Calculated properties

compound & space group & system & method & calculated energy gap [eV] \\
\hline
iron germanide (Fe₁₃Ge₃) & Pm3̄m, No. 221 & +1.5% [110] uniaxial strain, lateral dimensions fixed & HSEsol & 0.00 \\